First-principles data

r2SCAN on HSE06 geometries gives Co on La's site in hexagonal La2O3 [P-3m1] (charge +2, spin 3, about Cs symmetry, nucleus: Co with 4 O at 1.79 to 1.84 Å, part of the defect and with the most spin) (remark: transition-metal guests' couplings missed their lab check; a lower, rearranged state exists; the orbital term is left out, and may be large; in a test radical the isotropic part was over 25% off the all-electron value) an A_iso(⁵⁹Co) of -94.8 MHz and an axial part (A∥ − A_iso)/2 of the ⁵⁹Co hyperfine coupling of -2.08 MHz.
DD-PBE0 on HSE06 geometries predicts that Co incorporated on the Mg sublattice in B1 magnesia (charge -1, spin 1, about Oh symmetry, nucleus: Co with 6 O at 2.21 Å, part of the defect and with the most spin) (remark: transition-metal guests' couplings missed their lab check; the orbital term is left out, and may be large) has an A_iso(⁵⁹Co) of -194 MHz and an axial part (A∥ − A_iso)/2 of the ⁵⁹Co hyperfine coupling of 0.00 MHz.
HSE predicts that Co incorporated on the Ti sublattice in antiferrodistortive strontium titanium oxide (charge -1, spin 2, about C1 symmetry, nucleus: Co with 6 O at 1.85 to 2.03 Å, part of the defect and with the most spin) (remark: transition-metal guests' couplings missed their lab check; the ground state is unsure; some of the distortion may be the host's own; the orbital term is left out, and may be large) has an A_iso(⁵⁹Co) of -159 MHz and an axial part (A∥ − A_iso)/2 of the ⁵⁹Co hyperfine coupling of 46.3 MHz.
DD-PBE0 on HSE06 geometries predicts that Co incorporated on the Zr sublattice in monoclinic zirconium oxide (charge +1, spin 2, about C1 symmetry, nucleus: Co with 6 O at 1.73 to 2.19 Å, part of the defect and with the most spin) (remark: transition-metal guests' couplings missed their lab check; a lower, rearranged state exists; the ground state is unsure; the orbital term is left out, and may be large) has an A_iso(⁵⁹Co) of -68.1 MHz and an axial part (A∥ − A_iso)/2 of the ⁵⁹Co hyperfine coupling of 28.2 MHz.